Crystal; Space group; Theory; Result
BaAg2GeS4; I-42m, tetragonal; HSE06+SOC; undoped Seebeck coefficient (900 K) -420 μV/K
Ti7TaN8; Fm-3m, cubic; PBEsol+SOC; "plasma energy 7.7 eV; root mean square Fermi speed 0.73 ×10⁶ m/s; states of both spins at Fermi level 0.41 per eV per atom; electron phonon coupling lambda 0.81; transport electron phonon coupling 1.07; phonon energy below which half of the transport coupling lies 26 meV"